Simulation summary

With DFT (PBEsol), we obtain for Ti6Li2ZnSn3 [C2/m] a mean nearest-neighbour (NN) distance of zinc for a coordination number of 12 of 2.872 Å and a mean nearest-neighbour (NN) distance of lithium for a coordination number of 12 of 2.876 Å.